Calculated properties

Within hybrid DFT (HSE06), Be2ZnCdSi4P8 [C2] (remark: doubtful: it includes the strain energy of another functional's geometry) is found to have an energy of mixing ΔE_mix (reference states: BeZnSi2P4 and BeCdSi2P4, both in space group Ama2) of -0.507 meV atom⁻¹.